formula, symmetry, case, method, result, observed
Ni, Fm-3m, -, PBEsol+DMFT, theoretical band gap 0.0 eV, "band gap = 0 eV (a metal, no gap)"
Cs2AuCuTe2, "C2/m, No. 12", -, r2SCAN+D4, volume per atom 43 A^3/atom, -
Ti2CuAl3, "P-6m2, No. 187", -, MACE-MPA-0 (machine-learned potential), enthalpy of formation -0.3 eV/atom, -
PuRh3B2, P6/mmm, -, WC, net spin moment 0.9 μ_B/atom, -
orthorhombic ruthenium diboride, -, -, PBEsol, enthalpy of formation -0.3 eV/atom, -
Hf2C, "P-3m1, No. 164", -, BLYP, volume per atom 17 A^3/atom, -
Sc6Ru4FeCo, P4/mmm, 2 + 2 superlattice, PBEsol, ρ_calc 7.016 g/cc; avg. NN distance r_NN 2.714 angstrom; unit cell dimension a 3.147 angstrom; length of lattice vector c 37.69 angstrom; mean Co–neighbor distance (8 nearest neighbors) 2.701 angstrom; mean Fe–neighbor distance (8 nearest neighbors) 2.723 angstrom, -
AgGaSe2, P-4m2, -, LDA, enthalpy of formation -0.4 eV/atom, "AgGaSe2 (I-42d): formation enthalpy = -239.4 kJ/mol (298 K, EMF)"
Cr2CN, P-6m2, 1 + 1 superlattice, LAK, reflectance R at λ = 589 nm 60.87 %; index of refraction at 589 nm 3.769; optical extinction coefficient at a wavelength of 589 nm 3.973; index of refraction at 193 nm 2.341; optical extinction coefficient at a wavelength of 193 nm 2.260, -
MgCdAt4, "I-4, No. 82", 1:1 superlattice, r2SCAN+SOC, volume per atom 46 A^3/atom, -
MnFeNi4Si2, P4/mmm, -, HSEsol, theoretical band gap 0.0 eV, -
MgCdY6Al4, "P4/mmm, No. 123", 2:2 superlattice, r²SCAN, ρ_calc 4.398 g/cc; avg. NN distance r_NN 3.143 angstrom, -
Cr3Fe3N2, "P321, No. 150", 1:1 superlattice, mBEEF, net spin moment 1.1 μ_B/atom, -
Rb4CuAgP2, "Amm2, No. 38", 2:2 superlattice, PBEsol, direction-averaged hole mass m_h (harmonic mean) 1.799 mₑ, -
LiNbFePb, "F-43m, No. 216", -, r²SCAN, volume per atom 15 A^3/atom, -
GdCuSi, "P6_3/mmc, No. 194", -, PBEsol, average DOS within approximately ±0.4 eV of the Fermi level 0.460 states/eV per atom; spin polarisation near the Fermi level 14.15 %; highest spin magnetic moment among all atomic sites 6.816 μ_B, -
lithium metathioborate, "I-42d, No. 122", -, PBEsol, C33 83.22 GPa; C44 57.92 GPa; maximum zone-centre phonon frequency ω_max of the modelled cell 692.9 cm-1; median optical transition energy 6.640 eV; ν (Hill average) 0.281; longitudinal sound velocity v_l (polycrystalline) 7.238 km/s, -
Sr2Sb2O4BrCl, "P-1, No. 2", 2:2 superlattice, r²SCAN, volume per atom 22 A^3/atom, -
AgIn3Sb2Se2, "P-4m2, No. 115", -, M06-SX, theoretical band gap 0.3 eV, -
Ag2AlGaO4, P-3m1, 1 + 1 superlattice, MACE-MPA-0 (machine-learned potential), enthalpy of formation -1.7 eV/atom, -
Ti2Pd3Pt3, "R-3m, No. 166", 2:2 superlattice, PET-OMAD-S (machine-learned potential), enthalpy of formation -0.8 eV/atom, -
NbMoW6, "Pmmm, No. 47", 1:1 superlattice, r²SCAN, average DOS within approximately ±0.4 eV of the Fermi level 0.417 states/eV per atom, -
calcium bromide chloride, "Cmmm, No. 65", 1:1 superlattice, WC, theoretical band gap 4.7 eV, -
BaIrS2, "Cmcm, No. 63", -, r2SCAN+rVV10, volume per atom 24 A^3/atom, -